{"formula": "amorphous SiOC (9 at.% C, no H, modeled as Si42C10O64)", "case": "reaction Si-O + H2O → Si-OH + H-O of one molecule with one Si-O bond, single typical site: bond length 1.61 Å, Si under attack with 4 O neighbors, departing O with 2 Si neighbors and a bond angle of 129°", "xc": "PBE0-D3(BJ) on r²SCAN+rVV10 geometries", "remark": "the glass is a bond-switching model", "calculated E_LUMO − E_HOMO at Γ for the starting cell without the molecule [eV]": 6.84, "calculated cell bandgap at the Γ point with the molecule adjacent, prior to reaction [eV]": 6.85}
{"formula": "dehydrated a-SiO2 (strained, exposed Si sites, 1.4 free OH nm⁻²)", "case": "C atom (in CHO2; bonded to H and 2 O) of reacted HCOOH (split into CHO2 (on Si) and H (on O)), surface coverage 0.69 nm⁻²", "xc": "HSE06 ΔSCF on r²SCAN+rVV10 geometries", "remark": "its lab check passed, but had no case like this; one small patch, and a learned potential made the glass; the surface is metastable, as it has a lower form; other products may be lower; less sure, as electrons probably drifted into a level that the hole pulls down", "binding energy Eb of the carbon 1s level with respect to the vacuum level of the surface without adsorbates (calibrated to one measured line) [eV]": 295.80}
{"formula": "glassy InGaZnO4", "case": "Ga atom (bonded to 4 O; 2.92 Å from the defect) at an O vacancy holding one H (charge +1; as H on metal; the missing O was bonded to 2 Ga and 1 Zn; nearest metals Ga at 1.9 Å, Zn at 2.4 Å, Ga at 2.9 Å, Ga at 3.0 Å and In at 3.5 Å)", "xc": "HSE06 on r²SCAN geometries", "remark": "such values missed their lab check; a learned potential made the glass", "⁷¹Ga QCC (C_Q) [MHz]": 13.7}
{"formula": "silicon (Si)", "case": "Zn interstitial", "xc": "HSE06", "remark": "a lower state may be missing; a further charge may be stable; this method missed its lab check", "most positive thermodynamically stable charge state [e]": 2, "lowest stable net charge [e]": 0.00}
{"formula": "Si(nPr)(OMe)3 adsorbed on β-Si3N4(0001) with 6.0 F and 6.0 NH per nm²", "case": "non-dissociative adsorption, θ = 0.67 nm⁻²", "xc": "RPBE-D3//r²SCAN+rVV10", "remark": "not checked against measurements", "adsorption energy (negative if bound) [eV]": -0.72}
{"formula": "Ir(111)-(2×2)-O (θ = 1/4, fcc sites)", "case": "Cl atom (bonded to Cl) of intact adsorbed Cl2, surface coverage 0.98 nm⁻²", "xc": "r²SCAN on r²SCAN+rVV10 geometries", "remark": "at best metastable, as a reacted form is lower", "Bader atomic charge q(Cl) in the electronic ground state [e]": -0.18, "final-state Bader charge of Cl, including the core-hole charge [e]": 0.06, "adsorbate's uptake of Bader electrons in response to core ionisation (overstates the charge transfer)": 0.96}
{"formula": "HCHO(ads) → CH2(ads) + O(ads) on Si-terminated NiSi2(111)", "xc": "r²SCAN+rVV10//rev-vdW-DF2", "remark": "the same calculation in rev-vdW-DF2 missed its lab check", "ETS − EIS, with the adsorbed reactant as initial state [eV]": 1.04, "saddle-point energy with respect to the gaseous reactant [eV]": -0.57}
{"formula": "the reaction Al(CH3)Br2* → Al(CH3)Br* + Br* on Mo(110)", "xc": "r²SCAN+rVV10//rev-vdW-DF2", "remark": "the same calculation in rev-vdW-DF2 missed its lab check; no saddle, as the path falls straight to the products; a reactant or product has no intact minimum; further bonds break past the saddle", "highest energy on the proposed pathway, relative to the vapour-phase reactant [eV]": -3.14}
{"formula": "reaction AlH3(N(CH3)3)* → AlH3* + N(CH3)3* on Al-terminated RuAl(100) precovered with 1.9 tmm per nm²", "case": "1.07 nm² cell, tmm: trimethylenemethane", "xc": "harmonic transition-state theory on RPBE//rev-vdW-DF2", "remark": "no saddle was found on the path; may be too fast, as any rise to the separated fragments isn't counted", "log10 of the forward rate constant in s⁻¹ at 200 °C": 8.7, "log10 of the forward rate constant in s⁻¹ at 300 °C": 9.8, "log10 of the forward rate constant in s⁻¹ at 400 °C": 10.6, "log10 of the unblocked reaction probability per gas-surface encounter at 300 °C (no blocking by the layer)": -0.2}
{"formula": "hcp cobalt", "sg": "P63/mmc", "case": "substitutional Li dopant", "xc": "RPBE", "remark": "this method missed its lab check", "ΔEf at a hydrostatic volume change ΔV/V0 = -1.5% [meV]": 6, "ΔEf at a hydrostatic volume change ΔV/V0 = +1.5% [meV]": -11, "ΔEf at -2% biaxial strain in the (001) plane [meV]": -23, "ΔEf at +2% biaxial strain in the (001) plane [meV]": -26, "change in defect formation energy at -1% strain under uniaxial stress along [100] [meV]": -3, "change in defect formation energy at +1% strain under uniaxial stress along [100] [meV]": -3}
{"formula": "amorphous ternary oxide containing gallium and zinc in a mole ratio of 1 to 1", "case": "O atom (bonded to 2 Ga and 1 Zn; 3.25 Å from the defect) at interstitial H (charge -1; as a hydroxyl; nearest metals Zn at 2.5 Å, Ga at 2.6 Å, Zn at 2.6 Å, Zn at 2.6 Å and Zn at 2.6 Å)", "xc": "HSE06 on r²SCAN geometries", "remark": "such values missed their lab check; a learned potential made the glass; it may ionize in a larger cell; metals trap two of the electrons, and in HSE06 such forms are almost never as stable as charge +1; includes a lasting rearrangement of the glass", "C_Q (e²qQ/h) of ¹⁷O [MHz]": 4.80}
{"formula": "amorphous InGaZnO_x (In/Ga/Zn molar ratio 5/1/3)", "case": "In atom (bonded to 6 O; 3.95 Å from the defect) at an O vacancy (charge 0; the missing O was bonded to 1 Ga and 2 Zn; nearest metals Ga at 1.6 Å, Zn at 1.7 Å, Zn at 1.8 Å, In at 3.0 Å and Ga at 3.4 Å)", "xc": "LAK on r²SCAN geometries", "remark": "such values missed their lab check, which had only other elements; a learned potential made the glass", "C_Q(¹¹⁵In) [MHz]": -130}
{"formula": "amorphous InGaZnO_x (In/Ga/Zn molar ratio 2/3/1)", "case": "O atom (bonded to 2 In, 1 Ga and 1 Zn at 2.00 to 2.32 Å), defect-free quenched configuration #2", "xc": "LAK on r²SCAN geometries", "remark": "such values missed their lab check; a learned potential made the glass", "C_Q (e²qQ/h) of ¹⁷O [MHz]": -2.82}
{"formula": "bare Cu(111)", "case": "band of the C-H stretch of CH bonded to two C (4 modes per cell) at the reacting site after the step aniline → NHPh* + H* (aniline dissociates at a bond to H), 0.9 nm² cell", "xc": "r²SCAN+rVV10", "remark": "not checked against measurements; the product may have lower forms", "surface-normal component of the infrared intensity per cell [km/mol]": 3.1}
{"formula": "amorphous In-Ga-Zn oxide (In:Ga:Zn = 2:2:1)", "case": "O atom (bonded to 2 In and 2 Ga; to 1 In and 2 Ga without the defect; 3.30 Å from the defect) at interstitial H (charge -1; as H on metal; nearest metals In at 1.7 Å, Ga at 2.5 Å, Ga at 2.6 Å, Ga at 3.3 Å and Ga at 3.3 Å)", "xc": "r2SCAN", "remark": "such values missed their lab check; a learned potential made the glass; the structure isn't a minimum in HSE06; usually not the lowest form at this charge", "C_Q (e²qQ/h) of ¹⁷O [MHz]": -2.77, "EFG asymmetry parameter η": 0.29}
{"formula": "the third transition state in the aqueous cleavage of the Si-Ge bond of Si(OH)3-GeH3 (a cluster model of SiGe) by F⁻", "case": "3 further explicit waters, etchant at 1 mol/L, associative path; at this point: H transfer", "xc": "B3LYP-D4/C-PCM", "d(Si–Ge) for the bond to the leaving group [angstrom]": 4.102, "imag. freq. (abs. value) [cm⁻¹]": 1344}